Relaxed structures from a DFT study of interstitial H near the interface of orthorhombic HfO2(100) on amorphous Al2O3

They can include metastable forms and reference structures, such as a clean host or a free molecule. Learned potentials proposed many of the starting structures, and made any amorphous part.

A periodic cell (Al54HHf50O181, net moment 1 μB), relaxed in r2SCAN:
286
Lattice="11.2608 0 0 0.0512 11.2991 0 0 0 24.4026" pbc="T T T"
O 6.179 1.567 0.103
O 1.384 3.422 0.147
O 7.074 3.948 0.057
O 3.634 8.153 0.102
O 4.493 10.721 0.088
O 4.658 4.46 0.238
O 8.553 6.109 0.162
O 7.422 8.723 0.158
O 10.069 10.117 0.391
O 8.919 2.189 0.464
O 1.836 10.999 0.532
O 11.084 6.381 0.553
Hf 6.401 11.029 0.948
Hf 4.127 6.37 1.047
Hf 1.897 1.691 1.13
Hf 8.824 4.257 1.131
Hf 11.014 8.292 1.099
Hf 1.087 5.049 1.428
Hf 3.219 9.687 1.449
Hf 5.519 3.018 1.462
Hf 7.507 7.207 1.514
Hf 9.837 0.645 1.554
O 3.762 1.793 1.818
O 10.6 3.981 2.043
O 1.489 8.515 2.02
O 8.144 10.91 1.971
O 5.897 6.156 2.226
O 9.44 7.917 2.388
O 0.436 1.153 2.486
O 2.821 5.614 2.519
O 5.078 10.162 2.454
O 7.298 3.403 2.551
O 6.041 1.193 2.692
O 3.832 7.964 2.712
O 1.639 3.372 2.763
O 8.344 5.652 2.776
O 10.528 10.277 2.86
O 7.09 8.507 3.129
O 2.648 10.848 3.143
O 9.366 1.765 3.229
O 4.883 3.911 3.235
O 0.406 6.284 3.156
Hf 4.327 0.626 3.707
Hf 8.788 9.63 3.694
Hf 11.108 2.886 3.765
Hf 6.578 5.106 3.846
Hf 2.091 7.396 3.758
Hf 7.522 1.831 4.071
Hf 3.067 4.071 4.11
Hf 9.852 6.341 4.069
Hf 5.3 8.613 4.077
Hf 0.802 10.853 4.092
O 3.154 1.994 4.619
O 0.925 8.803 4.632
O 7.69 11.059 4.628
O 9.949 4.303 4.654
O 5.417 6.566 4.69
O 0.138 1.289 5.118
O 2.401 5.817 5.118
O 9.175 8.079 5.072
O 4.667 10.358 5.105
O 6.899 3.531 5.179
O 5.765 1.292 5.346
O 1.296 3.537 5.379
O 8.052 5.808 5.355
O 3.53 8.091 5.351
O 10.317 10.328 5.417
O 8.778 2.016 5.838
O 11.052 6.54 5.829
O 6.567 8.814 5.815
O 2.06 11.04 5.846
O 4.299 4.271 5.852
Hf 1.933 1.781 6.384
Hf 8.702 4.07 6.393
Hf 4.198 6.342 6.385
Hf 10.954 8.597 6.382
Hf 6.476 10.858 6.369
Hf 9.932 0.611 6.712
Hf 5.465 2.856 6.734
Hf 0.955 5.12 6.712
Hf 7.724 7.389 6.698
Hf 3.243 9.653 6.725
O 6.043 6.215 7.241
O 3.755 1.683 7.284
O 10.525 3.946 7.288
O 1.519 8.528 7.279
O 8.274 10.757 7.298
O 0.461 1.105 7.724
O 2.729 5.633 7.699
O 9.494 7.917 7.745
O 7.241 3.393 7.758
O 5.04 10.157 7.78
O 6.121 1.132 8.003
O 1.602 3.365 8.024
O 8.416 5.637 7.958
O 3.886 7.908 7.966
O 10.611 10.148 8.003
O 9.369 1.734 8.487
O 4.886 3.944 8.486
O 0.383 6.243 8.454
O 7.153 8.459 8.457
O 2.689 10.735 8.502
Hf 4.367 0.569 9.019
Hf 11.062 2.843 9.024
Hf 6.596 5.128 8.987
Hf 2.112 7.352 8.982
Hf 8.821 9.667 9.048
Hf 3.079 3.996 9.344
Hf 9.839 6.356 9.332
Hf 0.822 10.763 9.286
Hf 7.564 1.834 9.403
Hf 5.363 8.538 9.379
O 5.334 6.491 9.803
O 3.165 1.945 9.904
O 0.919 8.748 9.902
O 7.677 11.102 9.95
O 9.999 4.32 9.971
O 2.42 5.72 10.222
O 0.171 1.188 10.289
O 6.946 3.567 10.353
O 9.251 8.083 10.397
O 8.009 5.854 10.509
O 4.713 10.3 10.484
O 3.499 8.032 10.624
O 10.256 10.378 10.598
O 5.701 1.325 10.669
O 1.284 3.465 10.699
O 6.717 8.843 11.006
O 8.82 2.009 11.161
O 4.318 4.222 11.2
O 11.048 6.571 11.18
O 2.079 10.876 11.173
Hf 1.864 1.557 11.489
Hf 8.583 4.141 11.621
Hf 4.082 6.256 11.588
Hf 10.999 8.7 11.627
Hf 6.486 10.814 11.67
Hf 0.787 5.029 11.901
Hf 7.844 7.381 11.939
Hf 9.964 0.602 12.135
Hf 3.374 9.515 12.075
Hf 5.329 2.738 12.161
O 5.878 6.772 12.32
O 10.39 4.063 12.635
O 3.407 1.943 12.708
O 2.38 5.871 12.71
O 1.489 8.493 12.744
O 8.385 10.619 12.66
O 0.399 1.605 12.909
O 7.083 3.388 12.945
O 8.297 5.674 13.059
O 9.648 8.045 13.123
O 11.049 10.301 13.078
O 6.1 0.931 13.164
O 5.185 9.789 13.164
O 3.796 7.69 13.383
O 7.346 8.211 13.808
O 9.39 1.917 13.905
Al 10.924 2.932 13.926
O 1.365 3.832 13.877
Al 5.595 7.75 13.862
O 2.843 10.416 13.862
Al 2.098 7.131 13.991
Al 8.634 9.464 14.043
Al 2.89 2.858 14.139
O 4.408 3.76 14.094
Al 1.177 9.89 14.151
Al 7.888 2.703 14.333
O 0.324 6.301 14.34
Al 7.65 5.705 14.695
Al 6.358 0.334 14.789
O 5.899 6.048 14.769
Al 10.188 7.334 14.762
Al 4.186 9.926 14.964
Al 4.453 5.126 15.162
O 1.558 8.391 15.242
O 7.729 10.511 15.225
O 2.743 5.793 15.331
O 8.066 4.116 15.394
Al 0.972 4.931 15.362
O 9.968 9.057 15.374
O 6.948 1.809 15.47
O 2.357 2.091 15.529
O 5.215 8.485 15.455
O 10.77 3.839 15.566
O 0.76 10.952 15.597
O 8.858 6.584 15.697
O 5.036 11.293 15.775
Al 1.663 0.894 16.484
O 3.197 9.93 16.487
Al 9.339 3.959 16.635
H 10.986 7.163 16.616
Al 10.956 9.954 16.556
O 4.412 4.835 16.917
Al 2.189 8.615 16.901
Al 8.158 10.257 16.915
Al 6.059 8.102 16.959
Al 7.286 1.969 17.159
O 1.158 5.194 17.206
O 9.033 2.307 17.263
O 7.802 8.583 17.294
Al 2.911 5.647 17.432
O 6.594 6.413 17.382
O 9.752 10.862 17.428
Al 4.325 10.96 17.461
Al 8.478 6.839 17.59
O 7.234 0.28 17.731
O 0.465 1.378 17.723
O 3.086 7.37 17.721
O 2.803 0.671 17.842
O 0.71 9.165 17.786
O 6.415 3.191 17.905
Al 5.892 4.82 17.882
O 5.315 9.387 17.881
O 8.965 5.064 17.965
Al 10.063 1.191 18.202
O 10.259 7.145 18.274
Al 0.23 5.838 18.583
O 5.016 0.196 19.056
Al 1.639 1.117 19.143
O 3.097 5.359 19.264
Al 0.064 8.354 19.299
Al 6.892 0.103 19.458
O 1.215 7.009 19.452
O 5.793 4.926 19.648
O 7.881 6.794 19.644
Al 4.982 9.276 19.581
O 10.145 2.15 19.74
O 1.662 2.875 19.7
Al 3.055 7.256 19.722
O 10.807 4.763 19.793
O 4.96 7.513 19.83
O 3.191 9.211 19.797
Al 9.008 5.162 19.944
O 0.52 11.174 19.949
O 8.75 0.204 19.988
O 9.777 8.92 20.097
Al 3.039 3.902 20.213
O 6.779 1.644 20.32
O 4.42 2.835 20.301
O 8.08 3.744 20.334
Al 6.217 6.444 20.318
Al 4.41 1.089 20.44
Al 0.083 3.217 20.395
O 6.469 9.954 20.36
O 2.726 0.593 20.509
Al 6.233 3.382 20.465
Al 8.56 2.007 20.612
Al 2.046 10.236 20.736
Al 10.215 10.595 20.655
Al 8.761 7.725 20.933
O 0.802 8.937 20.964
O 9.302 6.143 21.526
O 3.038 7.175 21.771
O 2.503 4.319 21.904
O 4.995 0.324 21.952
O 6.384 6.234 22.046
O 0.222 2.768 22.095
O 7.809 8.644 22.08
Al 6.307 10.299 22.104
O 6.194 3.491 22.278
O 8.71 2.054 22.373
O 0.455 6.39 22.436
Al 0.248 8.149 22.434
O 2.806 10.092 22.386
O 10.284 10.518 22.401
O 5.31 8.871 22.519
Al 2.114 5.926 22.626
Al 3.6 8.542 22.782
Al 1.799 3.001 22.889
Al 3.643 0.167 23.113
Al 6.582 7.75 23.103
Al 10.006 6.046 23.308
O 9.914 7.998 23.27
O 2.745 1.633 23.386
Al 7.279 2.466 23.403
Al 10.146 2.493 23.391
Al 6.011 4.954 23.392
Al 8.831 9.56 23.44
O 7.433 10.855 23.365
O 9.953 4.245 23.721
O 0.916 8.976 23.805
Al 0.292 10.694 23.816
O 11.124 1.149 24.214
O 5.888 6.652 24.305
O 2.417 5.842 24.352

A periodic cell (Al54HHf50O181, net moment 1 μB), relaxed in r2SCAN:
286
Lattice="11.2608 0 0 0.0512 11.2991 0 0 0 24.4026" pbc="T T T"
O 6.157 1.582 0.101
O 7.077 3.948 0.06
O 3.603 8.15 0.114
O 7.473 8.671 0.123
O 4.488 10.727 0.093
O 1.378 3.4 0.164
O 4.656 4.462 0.239
O 8.582 6.091 0.168
O 10.043 10.045 0.376
O 8.915 2.163 0.49
O 11.078 6.452 0.539
O 1.808 10.952 0.544
Hf 6.392 11.056 0.952
Hf 1.89 1.659 1.133
Hf 4.121 6.368 1.061
Hf 8.819 4.234 1.15
Hf 11.052 8.327 1.225
Hf 1.063 5.058 1.425
Hf 5.508 3.026 1.467
Hf 7.511 7.186 1.507
Hf 3.24 9.692 1.464
Hf 9.83 0.615 1.553
O 3.755 1.79 1.82
O 8.141 10.884 1.972
O 10.594 4.005 2.071
O 1.537 8.537 2.072
O 5.899 6.126 2.223
O 9.421 7.892 2.414
O 0.426 1.134 2.496
O 2.801 5.614 2.529
O 5.086 10.165 2.46
O 7.293 3.392 2.559
O 6.042 1.192 2.685
O 3.857 7.95 2.716
O 1.626 3.371 2.768
O 8.337 5.637 2.784
O 10.55 10.213 2.834
O 0.396 6.335 3.135
O 7.086 8.492 3.123
O 2.652 10.861 3.147
O 9.366 1.741 3.227
O 4.873 3.903 3.243
Hf 4.33 0.629 3.713
Hf 8.781 9.615 3.694
Hf 11.107 2.874 3.77
Hf 2.114 7.39 3.78
Hf 6.574 5.1 3.856
Hf 7.521 1.826 4.073
Hf 3.056 4.061 4.114
Hf 9.845 6.335 4.074
Hf 5.309 8.609 4.085
Hf 0.804 10.844 4.097
O 3.146 1.989 4.622
O 0.933 8.799 4.646
O 7.682 11.05 4.62
O 9.95 4.295 4.658
O 5.414 6.559 4.694
O 0.136 1.28 5.125
O 2.394 5.807 5.131
O 9.172 8.073 5.083
O 4.662 10.353 5.102
O 6.897 3.524 5.184
O 5.761 1.289 5.339
O 1.291 3.53 5.386
O 8.054 5.801 5.361
O 3.533 8.081 5.353
O 10.31 10.326 5.4
O 8.777 2.01 5.835
O 11.05 6.533 5.829
O 6.574 8.807 5.814
O 2.053 11.035 5.845
O 4.295 4.266 5.854
Hf 1.924 1.776 6.389
Hf 8.712 4.064 6.396
Hf 4.198 6.33 6.394
Hf 10.949 8.594 6.384
Hf 6.477 10.855 6.365
Hf 9.93 0.605 6.717
Hf 5.463 2.852 6.733
Hf 0.949 5.115 6.724
Hf 7.732 7.383 6.707
Hf 3.236 9.648 6.724
O 6.047 6.206 7.241
O 3.75 1.683 7.28
O 10.526 3.937 7.288
O 1.52 8.508 7.273
O 8.27 10.755 7.296
O 0.458 1.1 7.735
O 2.731 5.621 7.719
O 7.245 3.389 7.758
O 9.501 7.908 7.758
O 5.035 10.152 7.756
O 6.124 1.128 7.988
O 1.587 3.353 8.031
O 8.425 5.636 7.967
O 3.888 7.899 7.96
O 10.594 10.145 7.989
O 9.373 1.731 8.488
O 4.884 3.929 8.488
O 0.386 6.227 8.459
O 7.16 8.463 8.454
O 2.683 10.72 8.5
Hf 4.371 0.56 9.005
Hf 6.618 5.108 8.977
Hf 2.108 7.362 8.986
Hf 11.059 2.845 9.058
Hf 8.815 9.668 9.058
Hf 3.059 3.959 9.341
Hf 0.8 10.78 9.278
Hf 7.566 1.839 9.399
Hf 9.857 6.361 9.35
Hf 5.356 8.543 9.36
O 5.367 6.486 9.794
O 3.14 1.909 9.896
O 0.871 8.72 9.855
O 7.674 11.114 9.944
O 9.976 4.329 9.95
O 2.392 5.701 10.241
O 0.165 1.214 10.319
O 6.953 3.575 10.357
O 9.266 8.082 10.422
O 4.74 10.274 10.405
O 8 5.864 10.527
O 5.699 1.342 10.644
O 3.503 8.046 10.619
O 10.245 10.387 10.6
O 1.323 3.466 10.749
O 6.728 8.85 10.998
O 8.828 2.043 11.147
O 1.868 10.773 11.139
O 4.324 4.217 11.155
O 11.105 6.585 11.207
Hf 1.933 1.465 11.527
Hf 4.115 6.215 11.473
Hf 8.605 4.16 11.633
Hf 11.051 8.729 11.625
Hf 6.452 10.834 11.66
Hf 0.929 5.089 11.931
Hf 7.847 7.415 11.928
Hf 9.985 0.649 12.109
Hf 5.345 2.739 12.149
Hf 3.364 9.661 12.057
O 5.727 6.891 12.389
O 10.443 4.151 12.592
O 3.416 2.093 12.731
O 8.366 10.697 12.656
O 2.519 6.108 12.766
O 1.491 8.571 12.831
O 0.43 1.637 12.92
O 7.085 3.411 12.941
O 6.066 0.967 13.148
O 8.248 5.711 13.073
O 9.676 8.073 13.109
O 10.967 10.335 13.133
O 5.236 9.781 13.186
O 1.399 3.957 13.83
O 7.395 8.255 13.765
O 2.785 10.592 13.848
O 9.399 2.003 13.859
Al 10.943 3 13.874
Al 5.615 7.841 13.903
Al 8.702 9.528 13.989
O 4.447 3.872 14.116
Al 2.101 7.268 14.124
O 3.77 8.083 14.096
Al 2.919 2.991 14.152
Al 1.151 9.992 14.156
Al 7.889 2.743 14.333
O 0.346 6.374 14.444
Al 7.665 5.768 14.737
Al 10.186 7.392 14.74
Al 6.312 0.355 14.764
O 5.914 6.18 14.843
Al 4.092 9.854 14.866
Al 4.471 5.22 15.194
O 7.672 10.461 15.231
O 8.055 4.155 15.403
Al 0.987 4.958 15.39
O 2.738 5.822 15.398
O 1.344 8.502 15.357
O 9.925 9.09 15.424
H 6.499 9.304 15.394
O 6.976 1.794 15.452
O 10.785 3.864 15.528
O 2.327 2.297 15.571
O 5.727 8.7 15.559
O 0.767 11.05 15.613
O 8.923 6.608 15.723
O 4.985 11.259 15.715
Al 1.644 1.029 16.453
O 3.298 9.761 16.46
Al 9.363 3.98 16.615
Al 11.05 9.933 16.552
O 4.456 4.887 16.943
Al 8.278 10.247 16.912
Al 2.175 8.592 16.96
Al 7.313 1.955 17.146
O 9.059 2.319 17.216
O 1.15 5.19 17.227
Al 6.193 8.077 17.198
O 7.898 8.603 17.415
Al 4.329 10.918 17.414
O 9.847 10.888 17.42
Al 2.91 5.619 17.462
O 6.687 6.393 17.458
O 7.315 0.261 17.708
O 0.5 1.488 17.733
Al 8.602 6.84 17.662
O 2.763 0.578 17.76
O 3.071 7.34 17.766
O 6.436 3.174 17.886
Al 5.932 4.804 17.909
O 0.745 9.19 17.858
O 9.027 5.049 17.977
O 5.312 9.355 17.954
Al 10.106 1.231 18.155
O 10.331 7.146 18.233
Al 0.217 5.816 18.601
O 5.048 0.3 18.928
Al 1.665 1.078 19.124
O 3.101 5.317 19.288
Al 0.058 8.317 19.312
Al 6.877 0.085 19.419
O 1.211 6.966 19.504
Al 4.959 9.193 19.64
O 10.127 2.089 19.742
O 1.675 2.822 19.739
O 5.835 4.91 19.669
O 7.973 6.767 19.726
O 10.817 4.715 19.808
Al 3.044 7.2 19.755
O 4.99 7.444 19.839
O 3.195 9.152 19.845
O 8.701 0.142 20.047
Al 9.013 5.106 19.983
O 0.533 11.168 19.956
O 9.792 8.867 20.137
Al 3.038 3.864 20.24
O 6.747 1.605 20.338
O 4.43 2.822 20.31
O 8.079 3.673 20.31
Al 6.295 6.423 20.341
O 6.382 9.983 20.344
O 2.785 0.535 20.447
Al 4.469 1.07 20.398
Al 0.076 3.158 20.395
Al 6.239 3.357 20.475
Al 8.542 1.939 20.625
Al 10.21 10.562 20.648
Al 2.046 10.221 20.734
O 0.821 8.923 20.976
Al 8.875 7.671 21.152
O 9.273 5.963 21.59
O 3.033 7.146 21.795
O 4.991 0.309 21.947
O 2.51 4.281 21.931
O 7.706 8.694 22.034
O 0.205 2.73 22.105
O 6.389 6.231 22.076
Al 6.315 10.271 22.095
O 6.19 3.495 22.282
O 8.694 2.047 22.39
O 0.464 6.328 22.444
Al 0.277 8.085 22.407
O 2.761 10.088 22.411
O 10.27 10.554 22.401
O 5.266 8.872 22.526
Al 2.125 5.882 22.643
Al 3.566 8.534 22.794
Al 1.778 2.972 22.902
O 9.826 7.972 22.897
Al 3.647 0.156 23.098
Al 6.549 7.76 23.106
Al 10.019 5.979 23.304
O 2.719 1.599 23.394
Al 7.256 2.47 23.395
Al 10.136 2.456 23.407
Al 6.011 4.957 23.4
Al 8.813 9.563 23.4
O 7.408 10.851 23.39
O 9.996 4.204 23.782
O 0.823 8.904 23.83
Al 0.269 10.653 23.803
O 11.109 1.11 24.233
O 5.874 6.665 24.322
O 2.411 5.825 24.371

A periodic cell (Al54HHf50O181, net moment 1 μB), relaxed in r2SCAN:
286
Lattice="11.2608 0 0 0.0512 11.2991 0 0 0 24.4026" pbc="T T T"
O 7.066 3.929 0.004
O 6.142 1.586 0.079
O 3.577 8.146 0.113
O 4.464 10.738 0.099
O 1.342 3.394 0.158
O 4.649 4.471 0.237
O 8.548 6.105 0.151
O 7.436 8.706 0.157
O 10.032 10.039 0.369
O 11.055 6.448 0.536
O 1.796 10.937 0.54
O 8.997 2.189 0.571
Hf 6.395 11.046 0.918
Hf 1.884 1.654 1.114
Hf 8.803 4.233 1.128
Hf 4.103 6.367 1.055
Hf 11.047 8.319 1.214
Hf 1.044 5.061 1.415
Hf 5.507 3.025 1.453
Hf 7.492 7.186 1.508
Hf 3.238 9.69 1.46
Hf 9.84 0.608 1.55
O 3.748 1.799 1.816
O 8.137 10.894 1.974
O 10.574 4.04 2.084
O 1.534 8.533 2.066
O 5.883 6.124 2.233
O 9.413 7.893 2.407
O 0.429 1.137 2.491
O 7.288 3.397 2.541
O 2.792 5.615 2.523
O 5.088 10.165 2.46
O 6.041 1.2 2.676
O 3.856 7.951 2.718
O 1.617 3.377 2.762
O 8.324 5.642 2.787
O 10.558 10.204 2.837
O 0.393 6.347 3.136
O 7.085 8.492 3.132
O 2.655 10.864 3.145
O 9.376 1.729 3.249
O 4.874 3.902 3.24
Hf 4.333 0.634 3.697
Hf 8.779 9.615 3.679
Hf 11.099 2.882 3.759
Hf 2.112 7.394 3.772
Hf 6.57 5.1 3.851
Hf 7.526 1.824 4.057
Hf 3.054 4.066 4.098
Hf 9.84 6.335 4.063
Hf 5.307 8.62 4.078
Hf 0.808 10.852 4.09
O 3.152 1.996 4.615
O 0.946 8.809 4.648
O 7.684 11.051 4.62
O 9.951 4.3 4.665
O 5.432 6.57 4.7
O 0.148 1.289 5.121
O 2.406 5.812 5.123
O 9.178 8.077 5.075
O 4.67 10.363 5.106
O 6.911 3.525 5.18
O 5.771 1.296 5.34
O 1.296 3.541 5.381
O 8.06 5.804 5.376
O 3.541 8.088 5.354
O 10.32 10.332 5.402
O 8.782 2.016 5.842
O 4.309 4.272 5.85
O 11.062 6.541 5.826
O 6.574 8.816 5.823
O 2.065 11.044 5.842
Hf 1.945 1.788 6.375
Hf 8.713 4.064 6.396
Hf 4.216 6.337 6.384
Hf 10.962 8.597 6.372
Hf 6.487 10.863 6.359
Hf 9.947 0.615 6.702
Hf 5.48 2.862 6.726
Hf 0.964 5.124 6.71
Hf 7.734 7.391 6.704
Hf 3.249 9.659 6.713
O 3.771 1.693 7.273
O 10.535 3.954 7.288
O 6.057 6.211 7.254
O 1.53 8.524 7.276
O 8.287 10.764 7.29
O 0.476 1.111 7.72
O 2.74 5.639 7.703
O 9.508 7.918 7.743
O 7.256 3.398 7.771
O 5.049 10.166 7.77
O 6.136 1.139 8
O 1.617 3.372 8.017
O 8.419 5.648 7.998
O 3.905 7.912 7.958
O 10.629 10.156 7.996
O 9.385 1.733 8.487
O 4.908 3.954 8.489
O 0.395 6.245 8.471
O 7.171 8.482 8.462
O 2.704 10.741 8.492
Hf 4.379 0.586 9.012
Hf 11.084 2.844 9.018
Hf 6.612 5.123 9.005
Hf 2.131 7.363 8.972
Hf 8.84 9.685 9.034
Hf 3.094 4 9.338
Hf 9.856 6.356 9.342
Hf 5.364 8.583 9.347
Hf 0.84 10.785 9.278
Hf 7.578 1.833 9.395
O 5.392 6.528 9.803
O 3.171 1.951 9.883
O 0.934 8.753 9.892
O 10.005 4.314 9.953
O 7.694 11.11 9.95
O 2.435 5.729 10.222
O 0.201 1.207 10.281
O 6.973 3.562 10.387
O 9.266 8.096 10.379
O 4.729 10.328 10.46
O 8.044 5.838 10.591
O 3.531 8.054 10.601
O 10.288 10.395 10.606
O 5.721 1.35 10.678
O 1.318 3.471 10.695
O 6.7 8.869 11.015
O 8.852 2.019 11.162
O 4.365 4.245 11.184
O 11.047 6.569 11.242
O 2.078 10.889 11.162
Hf 1.894 1.573 11.495
Hf 8.66 4.102 11.626
Hf 4.148 6.283 11.554
Hf 11.042 8.723 11.618
Hf 6.48 10.87 11.691
Hf 0.898 5.05 11.908
Hf 7.819 7.45 11.884
Hf 3.39 9.547 12.063
Hf 9.974 0.595 12.151
Hf 5.422 2.801 12.176
O 5.957 6.701 12.347
O 10.467 4.066 12.605
O 8.392 10.625 12.646
O 3.488 1.943 12.66
O 2.497 5.883 12.684
O 1.522 8.49 12.725
O 0.416 1.567 12.905
O 7.17 3.516 13.008
O 9.646 8.097 13.074
O 5.169 9.928 13.123
O 11.027 10.271 13.136
O 6.192 1.025 13.176
O 8.557 5.761 13.206
O 3.867 7.739 13.331
O 1.472 3.787 13.803
O 7.345 8.245 13.78
O 9.402 1.959 13.889
Al 10.979 2.919 13.903
Al 5.622 7.714 13.88
O 2.822 10.416 13.855
Al 9.966 6.601 14.028
Al 2.17 7.122 13.972
Al 8.633 9.487 14.042
Al 2.981 2.823 14.115
O 4.503 3.729 14.102
O 0.401 6.177 14.152
Al 1.181 9.836 14.181
Al 7.967 2.815 14.425
Al 6.38 0.444 14.824
Al 7.665 5.782 14.822
O 5.928 6.071 14.779
Al 4.199 9.98 14.938
Al 4.505 5.103 15.183
O 2.83 5.792 15.234
O 1.564 8.328 15.232
O 7.735 10.586 15.21
Al 1.072 4.879 15.327
O 5.252 8.553 15.411
O 6.968 1.918 15.521
O 2.411 2.038 15.48
O 10.823 3.843 15.462
O 8.128 4.225 15.507
O 9.032 6.7 15.55
O 9.812 9.145 15.565
O 0.754 10.92 15.623
O 4.984 0.045 15.764
H 9.553 8.189 15.782
Al 1.674 0.896 16.468
O 3.197 9.917 16.453
Al 10.982 9.989 16.666
Al 9.486 4.178 16.779
O 4.544 4.862 16.936
Al 6.061 8.206 16.937
Al 2.204 8.578 16.893
Al 8.218 10.335 16.901
O 1.323 5.158 17.127
Al 7.322 2.054 17.223
O 9.06 2.449 17.27
O 7.798 8.684 17.329
O 6.572 6.557 17.366
Al 4.309 10.982 17.45
Al 3.019 5.612 17.507
O 9.792 10.96 17.488
O 7.296 0.343 17.745
O 0.503 1.444 17.701
O 3.109 7.35 17.729
O 2.771 0.635 17.836
O 0.7 9.076 17.792
Al 6.107 4.871 17.9
O 5.262 9.415 17.884
Al 8.351 6.974 17.95
Al 10.103 1.324 18.125
O 6.364 3.148 18.074
O 8.478 5.115 18.111
O 10.16 7.087 18.286
Al 0.11 5.701 18.386
O 5.018 0.293 18.975
Al 1.64 1.099 19.157
O 3.141 5.331 19.31
Al 11.267 8.211 19.288
Al 6.838 0.078 19.447
O 1.147 6.857 19.37
Al 4.899 9.212 19.568
O 1.614 2.846 19.741
O 10.703 4.678 19.727
O 5.887 4.989 19.655
Al 2.971 7.21 19.723
O 10.104 2.012 19.778
O 7.797 7.005 19.759
O 3.126 9.186 19.77
O 4.867 7.485 19.873
O 0.522 11.135 19.944
Al 8.928 5.065 19.967
O 9.775 8.871 20.122
O 8.617 0.096 20.151
Al 2.998 3.872 20.235
O 4.391 2.836 20.271
Al 6.209 3.358 20.344
O 6.326 9.947 20.329
Al 4.437 1.087 20.428
O 6.692 1.582 20.399
Al 11.267 3.17 20.391
O 8.067 3.609 20.358
Al 6.182 6.507 20.377
O 2.744 0.559 20.5
Al 10.183 10.559 20.628
Al 8.5 1.884 20.675
Al 2.002 10.207 20.713
O 0.819 8.84 20.926
Al 8.811 7.72 21.14
O 9.184 5.99 21.524
O 2.961 7.15 21.792
O 2.467 4.272 21.93
O 4.964 0.304 21.965
O 0.151 2.735 22.104
O 6.336 6.278 22.099
O 7.674 8.741 22.071
Al 6.292 10.258 22.078
O 6.101 3.545 22.21
O 8.633 2.026 22.446
O 0.405 6.304 22.427
Al 0.241 8.07 22.381
O 2.718 10.071 22.4
O 10.279 10.526 22.385
Al 2.074 5.872 22.635
O 5.229 8.883 22.557
Al 3.527 8.522 22.786
Al 1.73 2.959 22.89
O 9.787 7.961 22.879
Al 3.606 0.139 23.09
Al 6.516 7.79 23.138
Al 7.112 2.492 23.275
Al 9.962 5.984 23.262
O 2.687 1.595 23.396
Al 10.096 2.454 23.428
Al 5.983 4.975 23.377
Al 8.796 9.577 23.399
O 7.382 10.861 23.389
O 9.954 4.217 23.754
O 0.797 8.88 23.812
Al 0.263 10.637 23.786
O 11.105 1.09 24.211
O 5.865 6.679 24.35
O 2.388 5.822 24.361
